DFT results

* a free-standing (100) film of 4 cation layers cut from non-polar orthorhombic (Pbcn) ZrO2, indexed on a 5.0 × 5.6 × 5.2 Å cell, bare: HSE06 on r2SCAN+rVV10 geometries (remark: not checked against measurements; the Pbcn crystal isn't quite a minimum; the film left that phase as it relaxed, and what it became depends on the search; the k-mesh can miss a band edge) ionisation energy I (mean of top and bottom faces) 8.40 eV, E_vac − E_CBM averaged over both faces 3.33 eV, calculated bandgap energy (counting any surface states) 5.07 eV
* unsupported (001) nanosheet comprising 2 cationic layers of orthorhombic Pca21-Hf₀.₅Zr₀.₅O₂, polar axis c, Hf and Zr in alternate planes, bare, faces named by its polarization as cut: one-shot HSE06 on r2SCAN+rVV10 orbitals and geometries (remark: not checked against measurements; the film left that phase as it relaxed, and what it became depends on the search; the k-mesh can miss a band edge) ionization energy at the positive polar face 8.28 eV, ionization potential of the negatively polarized surface 8.28 eV, EA (positive polar face) 2.47 eV, E_ea (negatively polarised face) 2.46 eV, calculated bandgap energy (counting any surface states) 5.82 eV
* unsupported (010) nanosheet comprising 6 cationic layers of orthorhombic Pca21-HfO₂, polar axis c, with 1 × (O added as a peroxide) on each face per 26 Å² cell: r2SCAN+rVV10 (remark: not checked against measurements; the k-mesh can miss a band edge) ionisation energy I (mean of top and bottom faces) 7.30 eV, E_vac − E_CBM averaged over both faces 2.91 eV, calculated bandgap energy (counting any surface states) 4.39 eV